Formula  Space group  Theory  Energy separation of the spin-split valence bands [meV]  Coefficient α of the SOC-induced valence-band spin splitting [eV Å]  Spin splitting of the conduction band [meV]  Spin-splitting coefficient α$_{CB}$ [eV Å]
PF$_5$  I4/m, No. 87  r2SCAN+SOC  0.00  0.00  0.00  0.00